DFT results

Mn in place of Ti paired with a vacancy of O at the head-to-tail 90° domain wall on (101) in tetragonal PbTiO3, q = 0, defect at (0.5, 0.5, 0.5)/(0.5, 0.5, 1) of the non-polar parent cell, 89 Å² of wall plane per defect | PBEsol on r2SCAN+rVV10 geometries (remark: not checked against measurements; a lower bound) | overall migration barrier of the domain wall past the defect in the easier direction 0.126 eV | overall migration barrier of the domain wall past the defect in the harder direction 0.773 eV | pristine-wall migration barrier for the same area of wall 0.047 eV